LiAgAlInS4 in #82, sheared by +0.75% between the [001] and [100] axes
functional: PET-OMat-S+D3(BJ) (machine-learned potential)
energy relative to the unstrained cell: 0.092 meV/atom
shear stress: 0.192 GPa

Ge6Si3C in R3m, +2.4% biaxial strain in the (0001) plane, other dimensions held
functional: PET-MAD-S 1.6 (machine-learned potential)
energy relative to the unstrained cell: 13.73 meV/atom
mean in-plane stress, positive in tension: 4.355 GPa

MnNi10 in #12, +2.4% strain applied along the [010] axis
functional: SevenNet-0 (machine-learned potential)
energy relative to the unstrained cell: 2.692 meV/atom
uniaxial stress, positive in tension: 3.400 GPa

PrNi5 in #191, biaxially strained by +2.4% in the (0001) plane, cell otherwise fixed
functional: CHGNet 0.3.0 (machine-learned potential)
energy relative to the unstrained cell: 13.91 meV/atom
mean in-plane stress, positive in tension: 5.929 GPa

β-oxygen in #166, under biaxial strain of +1% in the (0001) plane
functional: SevenNet-0+D3(BJ) (machine-learned potential)
remark: doubtful: it relaxed to a cell whose proportions differ from the given one's by over 8%
energy relative to the unstrained cell: 0.344 meV/atom
mean in-plane stress, positive in tension: 0.281 GPa

Sn3Si2 in R3m, +0.8% uniaxial strain along [11-20]
functional: DFT-r2SCAN
energy relative to the unstrained cell: 0.317 meV/atom
uniaxial stress, positive in tension: 0.596 GPa

Ca2Ti2SnO8 in C2/m, +3% uniaxial strain along [001], other dimensions held
functional: DFT-HSE06
remark: doubtful: two programs disagree under PBEsol
energy relative to the unstrained cell: 9.435 meV/atom

Fe2AlB2 MAB phase, +2.4% strain applied along the [100] axis
functional: CHGNet 0.3.0 (machine-learned potential)
energy relative to the unstrained cell: 2.325 meV/atom
uniaxial stress, positive in tension: 3.244 GPa

Mg2SnSe4 in #227, under biaxial strain of +1.6% in the (001) plane
functional: DFT-r2SCAN
energy relative to the unstrained cell: 2.542 meV/atom
mean in-plane stress, positive in tension: 1.036 GPa

Nb2Ni2Zn3 in #12, +1% strain applied along the [010] axis
functional: SevenNet-l3i5 (machine-learned potential)
energy relative to the unstrained cell: 0.319 meV/atom
uniaxial stress, positive in tension: 0.733 GPa

CdZn3O4 in #166, under biaxial strain of +2% in the (0001) plane
functional: SevenNet-0+D3(BJ) (machine-learned potential)
energy relative to the unstrained cell: 6.767 meV/atom
mean in-plane stress, positive in tension: 5.018 GPa

WMo in #35, under biaxial strain of +2% in the (001) plane
functional: EAM (force field)
energy relative to the unstrained cell: 18.69 meV/atom
mean in-plane stress, positive in tension: 9.111 GPa

SnGeSe2 in #166, +1% strain applied along the [11-20] axis
functional: mBEEF
energy relative to the unstrained cell: 0.358 meV/atom
uniaxial stress, positive in tension: 0.529 GPa

Mg2SnSiN4 in #82, under biaxial strain of -1.5% in the (001) plane
functional: MACE-MPA-0+D3(BJ) (machine-learned potential)
energy relative to the unstrained cell: 2.720 meV/atom
mean in-plane stress, positive in tension: -2.385 GPa

rhombohedral BiAlO3 in #161, +2.4% axial strain along [11-20] at fixed cross-section
functional: DFT-PBEsol
energy relative to the unstrained cell: 5.394 meV/atom
uniaxial stress, positive in tension: 6.882 GPa

Ge3Si3C2 in Pmm2, -3.6% uniaxial strain along [001]
functional: CHGNet 0.3.0 (machine-learned potential)
remark: doubtful: it relaxed to a cell whose proportions differ from the given one's by over 8%
energy relative to the unstrained cell: 4.832 meV/atom
uniaxial stress, positive in tension: -2.602 GPa

ilmenite-type MnGeO3 in R-3, -1.5% biaxial strain in the (0001) plane, other dimensions held
functional: SevenNet-0 (machine-learned potential)
energy relative to the unstrained cell: 6.808 meV/atom
mean in-plane stress, positive in tension: -6.836 GPa

HfZrSn2S8 in P2/m, +2.25% shear strain between [100] and [010]
functional: rev-vdW-DF2
energy relative to the unstrained cell: 1.348 meV/atom
shear stress: 0.837 GPa

NiIn5 in #140, under biaxial strain of +1.5% in the (001) plane
functional: PET-OMat-S (machine-learned potential)
energy relative to the unstrained cell: 1.826 meV/atom
mean in-plane stress, positive in tension: 0.834 GPa

Pb5ZnSe6 in #12, +1% strain applied along the [001] axis
functional: DFT-PBEsol
energy relative to the unstrained cell: 0.410 meV/atom
uniaxial stress, positive in tension: 0.531 GPa

Ga3Al2As5 in I-4m2, +2% biaxial strain in the (001) plane
functional: PET-MAD-S 1.6 (machine-learned potential)
energy relative to the unstrained cell: 5.810 meV/atom
mean in-plane stress, positive in tension: 2.003 GPa

zinc monosulfide (ZnS) in #186, under biaxial strain of +3% in the (0001) plane
functional: Stillinger-Weber (force field)
energy relative to the unstrained cell: 10.62 meV/atom
mean in-plane stress, positive in tension: 3.079 GPa

Cs2AgCuBr6 in I4/mmm, +3% biaxial strain in the (001) plane, other dimensions held
functional: vdW-DF-cx
energy relative to the unstrained cell: 11.04 meV/atom
mean in-plane stress, positive in tension: 1.766 GPa

enargite-type copper selenophosphate, under biaxial strain of -3% in the (001) plane
functional: DFT-PBEsol
energy relative to the unstrained cell: 16.62 meV/atom
mean in-plane stress, positive in tension: -4.412 GPa

ZrSnSSe3, two-dimensional structure, in-plane uniaxial ε = +2%, ⊥ shortest lattice translation
functional: MACE-MPA-0 (machine-learned potential)
energy relative to the unstrained cell: 2.302 meV/atom
uniaxial stress, positive in tension: 0.849 N/m

LaGa6Al in P4/mmm, +3% uniaxial strain along [110]
functional: DFT-r2SCAN
remark: doubtful
energy relative to the unstrained cell: -0.235 meV/atom

GST-124 (GeSb2Te4) in #166, biaxially strained by +4.5% in the (0001) plane, cell otherwise fixed
functional: DFT-r2SCAN
remark: doubtful
energy relative to the unstrained cell: 36.43 meV/atom

HgZn3S4 in #156, under biaxial strain of -2% in the (0001) plane
functional: CHGNet 0.3.0 (machine-learned potential)
energy relative to the unstrained cell: 5.204 meV/atom
mean in-plane stress, positive in tension: -1.928 GPa

Sr6Ca6SnSi5 in #174, under biaxial strain of +0.75% in the (0001) plane
functional: PET-MAD-S 1.6+D3(BJ) (machine-learned potential)
energy relative to the unstrained cell: 0.848 meV/atom
mean in-plane stress, positive in tension: 0.584 GPa

Sn3S4Se2, two-dimensional structure, +3% in-plane biaxial strain
functional: PET-MAD-S 1.6 (machine-learned potential)
energy relative to the unstrained cell: 19.92 meV/atom
mean in-plane stress, positive in tension: 2.494 N/m

GaAlBi2 in #25, under biaxial strain of +1.5% in the (001) plane
functional: DFT-PBEsol
remark: doubtful
energy relative to the unstrained cell: 2.597 meV/atom

Sn2WMoS8 in #156, -1% strain applied along the [1-100] axis
functional: r2SCAN+D3(BJ)
remark: doubtful: the cells may differ in a second way, such as a distortion that only some of them made, so their differences needn't come from the stated change
energy relative to the unstrained cell: 0.479 meV/atom